A (010) slab of Rh₅Si₃ [Pbam, No. 55] (slab thickness = 10.1 Å) was studied in PBEsol, where its work function equals 4.37 eV. Within HSE06, the (100) surface of V7Rh [I4/mmm] (4.2 Å film) is found to have a work function of 4.63 eV. Within r²SCAN, a (110) slab of Ir₅MoTi₄ [P4/mmm, No. 123] (slab thickness = 6.1 Å) is found to have a work function of 4.46 eV. Within HISS, a (100) slab of Fe₃Pt [I4/mmm, No. 139] (slab thickness = 5.5 Å) (remark: doubtful: the run may have ended in a false, metastable or unconverged electronic or spin state) is found to have a work function of 4.23 eV. Within HSE06, a (010) slab of InLa₂ [Pnma, No. 62] (slab thickness = 8.3 Å) is found to have a work function of 3.22 eV. Within r2SCAN+SOC, a (112̄0) slab of InPd₂Sr [R3̄m, No. 166] (slab thickness = 11.5 Å) is found to have a work function of 3.63 eV. A (100) slab of O₅RuW [Pmma, No. 51] (slab thickness = 3.8 Å) was studied in mBEEF, where its work function equals 4.98 eV. Within r2SCAN+D3(BJ), the (101) surface of Y5PdIn4 [P4/mmm] (13.8 Å film) is found to have a work function of 3.66 eV. A (112̄0) slab of MgS₂Sc [R3̄m, No. 166] (slab thickness = 9.0 Å) was studied in HSE06, where its work function equals 2.91 eV. A (001)-oriented film of In₂LaPd (roughly 11 Å in thickness, outermost In sites occupied by Sn) was studied in rev-vdW-DF2, where its work function equals 4.18 eV. A free-standing 2D crystal of MoS₄Ta [Pc, No. 7] (2L) was studied in HSE06+D3(BJ), where its work function equals 6.26 eV. A (101̄0) slab of PdRh₂Ru [R3̄m, No. 166] (slab thickness = 7.7 Å) was studied in PBEsol, where its work function equals 4.93 eV. A (101̄0) slab of AsCoNi [P6̄2m, No. 189] (slab thickness = 20.8 Å) was studied in PBEsol, where its work function equals 4.88 eV. A (110) slab of In₅ScZr₄ [P4/mmm, No. 123] (slab thickness = 8.8 Å) was studied in r²SCAN, where its work function equals 3.87 eV. Within PBEsol, a (001) slab of MoV₆W₅ [Immm, No. 71] (slab thickness = 19.3 Å) is found to have a work function of 4.86 eV. Within r2SCAN+D3(BJ), a (100) slab of Ag₂Pd₅Sc [I4/mmm, No. 139] (slab thickness = 4.0 Å) is found to have a work function of 4.51 eV. The (100) surface of BaAuNiSn2 [P4/nmm] (9.4 Å film) was studied in HSE06, where its work function equals 3.69 eV. The (110) surface of Sc5ZrRh4 [P4/mmm] (4.5 Å film) was studied in HSE06, where its work function equals 3.69 eV. Within r²SCAN, the (0001) surface of Mg2PdAl [P63/mmc] (12.9 Å film) is found to have a work function of 3.10 eV. Within PBEsol, the (100) surface of TaPd3 [Pmmn] (9.1 Å film) is found to have a work function of 4.91 eV. A (110) slab of HfScZn₂ [Fm3̄m, No. 225] (slab thickness = 9.3 Å) was studied in PBEsol, where its work function equals 4.07 eV. A (110) slab of Ga₂PdRu [P4/mmm, No. 123] (slab thickness = 10.8 Å) was studied in mBEEF, where its work function equals 4.88 eV. Within r²SCAN, a (110)-oriented film of AlFeHfRh (roughly 9 Å in thickness, outermost Al sites occupied by In) (remark: doubtful) is found to have a work function of 4.24 eV. Within r²SCAN, a (100)-oriented film of HfN₄Sc₅ (thickness ≈ 13 Å, indices referred to the ordered cell, Al substituted for the outermost Sc) is found to have a work function of 3.58 eV. Within v2-sregTM, a (110)-oriented film of AuMgY₂ (thickness t ≈ 8 Å) is found to have a work function of 3.72 eV. Within PBEsol, a (110) slab of AlMoTiW [F4̄3m, No. 216] (slab thickness = 8.8 Å) is found to have a work function of 4.61 eV. A (101̄0) slab of BiMg₅ [R32, No. 155] (slab thickness = 9.6 Å) was studied in TM, where its work function equals 3.54 eV. A (010) slab of MoPt2-type Pt₂W (slab thickness = 5.9 Å) was studied in mTASK, where its work function equals 4.39 eV. Within HISS+SOC, a (001)-oriented film of Au₃Cu₂ (t_film ≈ 13 Å, surface ∥ parent {111}_tet, Pd replacing the outermost Au) is found to have a work function of 4.69 eV. Within r2SCAN+SOC, the (001) surface of Pd8AuIn2 [C2/m] (18.1 Å film) is found to have a work function of 4.47 eV. Within HISS, a (101̄0) slab of As₂MnSc₆ [P6̄2m, No. 189] (slab thickness = 18.7 Å) is found to have a work function of 2.80 eV. The (110) surface of ScZrZn2 [P4/mmm] (9.2 Å film) was studied in HSEsol+SOC, where its work function equals 3.95 eV.